Li$_{3}$Pu$_{2}$TiS$_{6}$ (C2/m) by r²SCAN → occupied S 3p band center relative to the valence band maximum -3.37 eV